First-principles data

We ran r2SCAN with HSE06 band edges on a N_i center in ordered Hf0.5Zr0.5O2 (P-1, triclinic) (ordered phase of the alloy) (remark: a lower state may be missing; the guest may have taken a host atom's site; the host's gap may be too narrow) and found that its transition level (-1/-3) above E_v is 3.50 eV and its transition level (-1/-3) below E_c is 1.87 eV. When a Re_In center in zinc blende indium(III) arsenide is calculated with HSE06 hybrid DFT (remark: spin-orbit coupling matters here, and is left out; less sure for a partly filled d or f shell; a charge may not be stable; this method missed its lab check), the double donor level (+2/+1) above E_v is 0.06 eV and the double donor level (+2/+1) below E_c is 0.36 eV. We ran r2SCAN meta-GGA on a substitutional nitrogen impurity (N_O) in amorphous In-Ga-Zn-O of composition In:Ga:Zn = 4:1:1 (O site originally coordinated by three In atoms at 2.08, 2.12 and 2.13 Å) (remark: a learned potential made the glass; not checked against measurements, and a related check on crystals missed; one site in one model; in a larger cell the conduction band may take its electrons) and found that its transition level (+1/-1) above E_v is 1.09 eV. When Se-substitutional N in freestanding ML GaSe is calculated with rev-vdW-DF2 (remark: such values missed their lab check), the donor level (+1/0) above E_v is -0.14 eV, the donor level (+1/0) below E_c is 2.01 eV, the defect level ε(+1/0) with respect to the vacuum level is -6.16 eV, the acceptor level (0/-1) above E_v is 0.90 eV, the acceptor level (0/-1) below E_c is 0.97 eV and the defect level ε(0/-1) with respect to the vacuum level is -5.12 eV. When a B_i center in fluorite calcium difluoride is calculated with DD-RSH-CAM (remark: a lower state may be missing; the host's gap may be too wide; this method missed its lab check), the transition level (+3/+1) above E_v is 8.82 eV, the transition level (+3/+1) below E_c is 4.52 eV, the donor level (+1/0) above E_v is 9.51 eV, the donor level (+1/0) below E_c is 3.83 eV, the acceptor level (0/-1) above E_v is 10.00 eV and the acceptor level (0/-1) below E_c is 3.34 eV. When Sn_Mo defect in a free-standing 2H-MoTe2 monolayer is calculated with rev-vdW-DF2 (remark: such values missed their lab check), the double acceptor level (-1/-2) above E_v is 1.26 eV, the double acceptor level (-1/-2) below E_c is -0.15 eV and the defect level ε(-1/-2) with respect to the vacuum level is -3.82 eV. When (OH)_Se defect in isolated 1L 1T-ZrSe2 is calculated with rev-vdW-DF2 (remark: depends on the cell's size; one charge is never the lowest in HSE06 (negative U); such values missed their lab check), the acceptor level (0/-1) above E_v is 0.40 eV, the acceptor level (0/-1) below E_c is 0.05 eV and the defect level ε(0/-1) with respect to the vacuum level is -5.36 eV. We ran r2SCAN+rVV10 on r2SCAN geometries on Ca_i in a-SiN:H ([H] = 20 at.%) (averaged over the lowest-energy site in each cell) (remark: not checked against measurements; the glass is a bond-switching model; the guest binds to a flaw of the glass in some cells; a charge between them is left out, as it didn't stay on the guest) and found that its transition level (+2/0) above E_v is 1.68 eV.